Simulation summary

Calculations on fluorine solute at the Σ5 (310)[001] coincidence-site-lattice symmetric tilt boundary in bcc tantalum (solute on the Ta site 1.1 Å away from the interface plane, boundary area of 1.04 nm² per solute atom) with r2SCAN (remark: this method missed its lab check; the solute relaxes over 1 Å off that site) yield a segregation energy relative to an interstitial site in bulk Ta (negative = favorable segregation) of -0.19 eV.